First-principles data

When HgPbSeTe (P-6m2) is calculated with rVV10, the computed band-gap energy is 0.0 eV. When ScAl3N4 (R3m) (+0.75% biaxial strain in the (0001) plane) is calculated with HSE06, the computed band-gap energy is 4.2 eV. When HgCd5Se4Te2 (P3m1) (+3% uniaxial strain along [11-20]) is calculated with r²SCAN+rVV10+SOC, the computed band-gap energy is 0.0 eV. When Au2CuTa4 (Cmmm) is calculated with HSE06, the computed band-gap energy is 0.0 eV. When Al2B2AsP3 (Pm) is calculated with PBEsol, the computed band-gap energy is 0.5 eV. We ran PBEsol on BeRbBr2Cl (Cmc2_1) and found that its computed band-gap energy is 4.5 eV. When CaSb2S4 (R-3m) is calculated with r²SCAN+D3(BJ), the computed band-gap energy is 1.2 eV. When unstrained Li3Sb (β, Fm-3m) is measured, the band gap is 1.25 eV. We ran r2SCAN on Li3Sb (Fm-3m) (+3% biaxial strain in the (001) plane) and found that its computed band-gap energy is 0.9 eV. When ZnRb2O2 (Ibam) is calculated with LAK, the computed band-gap energy is 2.7 eV. We ran DSH on ilmenite-type ZnGeO3 and found that its computed band-gap energy is 5.7 eV. When delafossite InCuO2 (+0.5% uniaxial strain along [0001]) is calculated with GW (G0W0 from PBEsol), the computed band-gap energy is 1.4 eV. When SnZrHfS6 (Cm) (-1% biaxial strain in the (001) plane) is calculated with GW (G0W0 from r²SCAN), the computed band-gap energy is 1.7 eV.